First-principles data

At the HSE06-D3(BJ)//r²SCAN+rVV10 level, the reaction O-SiH2(NEt2)* + O → O-SiH(NEt2)* + OH (hydrogen abstraction by a radical; following O-H* + SiH2(NEt2)2 → O-SiH2(NEt2)* + HNEt2; the grafted Si is bonded to one O of the surface) on α-cristobalite SiO₂(101) terminated by 4.9 non-geminal single silanol groups per nm² (1.63 nm² slab cell) (remark: not checked against measurements; the path was followed in a higher electronic state) shows a product-complex energy relative to the separated reactants (products adsorbed, not yet desorbed) of -6.40 eV and a desorption energy of the gaseous product of 5.93 eV.
According to DFT-HSE06, interstitial Cr in AlSb (space group F-43m) (with the pure elements as reservoirs) (remark: a lower state may be missing; the guest may have taken a host atom's site; a hybrid suits this metal reservoir poorly; not checked against measurements) has a formation energy in the -1 charge state with the Fermi level at the valence band maximum of 3.47 eV.
According to HSE06 on r²SCAN geometries, B-substituted Si₃Ge (P-4m2, 2.08% of Si atoms replaced, dopant density 7.5×10²⁰ cm⁻³) (ordered alloy, periodic array of neutral dopants, site beside 4 Si, at the undoped r2SCAN lattice, site symmetry -42m, no spin-orbit coupling) (remark: this method missed its lab check; another form is close in energy, and other methods may prefer it) has an optical (conductivity) effective mass of holes in the c direction (undoped host, RBA, same carrier density) of 0.347 m_e and a rigid-band in-plane (⊥ c) optical effective mass of the undoped host at the same hole density of 0.349 m_e.
According to rev-vdW-DF2, Al(N(CH3)2)F2 adsorbed on Al/Rh-terminated RhAl(110) (remark: this method missed its lab check on binding energies) has a harmonic Gibbs free energy of adsorption at 10 Pa and 200 °C of -0.99 eV, a harmonic Gibbs free energy of adsorption at 10 Pa and 300 °C of -0.70 eV and a harmonic Gibbs free energy of adsorption at 10 Pa and 400 °C of -0.42 eV.
At the DFT-HSE06 level, polar orthorhombic (Pca21) Hf0.5Zr0.5O2 with Tm on 18.8% of the cation sites and compensating vacancies on 4.69% of the O sites (stress-free, one quasi-random Hf13Zr13Tm6O61 cell) (remark: not checked against measurements; the polar phase is strongly distorted; 4f levels left out) shows a computed VBM–CBM gap (counting any defect levels) of 5.0 eV.
At the transition-state theory on RPBE//r²SCAN+rVV10 level, the reaction GeH4(g) + H* → GeH3* + H2(g) (exchange with a surface group; the molecule's Ge atom gives one of its own H atoms to the leaving group, and takes the surface's) at a surface Si atom on hydrogen-covered silicon (110) surface (1.25 nm² slab cell) (remark: not checked against measurements) shows a log10 of the rate in s⁻¹ per unoccupied site for gas-phase reactant at 1 Torr crossing the barrier at 400 °C of -10.3, a log10 of the rate in s⁻¹ per unoccupied site for gas-phase reactant at 1 Torr crossing the barrier at 600 °C of -6.6, a log10 of the rate in s⁻¹ per unoccupied site for gas-phase reactant at 1 Torr crossing the barrier at 800 °C of -4.3 and a log10 of the rate in s⁻¹ per unoccupied site for gas-phase reactant at 1 Torr crossing the barrier at 1000 °C of -2.6.
At the DFT-r2SCAN level, an H atom (neighbours Ga at 1.72 Å (which has 5 O), Zn at 1.78 Å (4 O); nearest O at 2.40 and 2.54 Å) at interstitial H (charge -1; as H on metal; nearest metals Ga at 1.7 Å, Zn at 1.8 Å, Ga at 2.5 Å, In at 2.9 Å and In at 3.2 Å) in amorphous InGaZnO₄ generated with a cooling rate of 3 K/ps (remark: such values missed their lab check, which had only other elements; a learned potential made the glass; usually not the lowest form at this charge) shows a C_Q (e²qQ/h) of ²H of 0.070 MHz and an electric-field-gradient (EFG) asymmetry η of 0.10.
According to optB88-vdW//rev-vdW-DF2, dissociation of adsorbed SiF₃ into SiF₂* and F* on Si-terminated NbSi₂(101̄2) (remark: the same calculation in rev-vdW-DF2 missed its lab check; the top lies below the separated reactants or products) has an activation energy from the adsorbed reactant of 0.24 eV.